| Compound | Case | Method | Remark | Activation energy Ea with respect to the adsorbed reactant state [eV] | ETS (relative to separated reactants) [eV] | Transition-state energy relative to the adsorbed products [eV] | Overall Ea (max. rise from any state to a later one, incl. desorption) [eV] |
|---|---|---|---|---|---|---|---|
| amorphous SiO₂ surface bearing 4.1 OH per square nanometer | etch step (*O)SiF3 + Cl2(g) → *OCl + SiClF3(g) (Cl2 breaking the last Si-O back bond; once the site has reacted with 1 HF), at the Si that starts bonded to F at 1.56, F at 1.57, F at 1.58 and O at 1.59 Å, whose 1.59 Å bond breaks, 1.45 nm² cell | HSE06-D3(BJ)//r²SCAN+rVV10 | r2SCAN+rVV10 missed its lab check on barriers; a lower path may exist; one patch of a glass that a learned potential made; one site of one small amorphous model; the surface is metastable, as it has a lower form | 3.74 | 3.39 | 2.26 | 3.74 |